Computed values

Ta2 Ti1 [P3̄m1], (112̄0) facet by r2SCAN+rVV10 => γ_surf 2.62 J/m2
In2 N2 Na1 [R3̄m], (101̄7) facet by r2SCAN+rVV10 => γ_surf 0.94 J/m2
As3 Ba2 Ca2 F5 Zn3 [R3̄m], (0001) facet by DFT (r2SCAN) => γ_surf 0.31 J/m2
Mg5 Sb12 Sn6 Zn1 [I4̄], (118) facet by DFT (r2SCAN) (remark: may be polar) => γ_surf 0.56 J/m2
S3 Sn2 Th3 [I4/mmm], (110) facet by r2SCAN+rVV10 => γ_surf 1.05 J/m2
As2 Ge4 Ni1 [Pnma], (211) facet, no spin by DFT (r2SCAN) => γ_surf 0.60 J/m2
Ge1 Mn1 O4 [Pmn2₁], (001) facet by DFT (r2SCAN) => γ_surf 1.32 J/m2
B6 Be1 C1 [C2/m], (221̄) facet by DFT (r2SCAN) => γ_surf 3.08 J/m2